| Compound | Case | Theory | Remark | Segregation energy from the same sort of site in bulk RuAl (negative if bound) (most stable site) [eV] |
|---|---|---|---|---|
| substitutional W on the Al site at the Σ5(310)[001] symmetric tilt grain boundary of CsCl-type RuAl | solute coverage of 1.18 nm⁻² | r2SCAN meta-GGA | not checked against measurements; the solute's site lies off the boundary plane | 0.47 |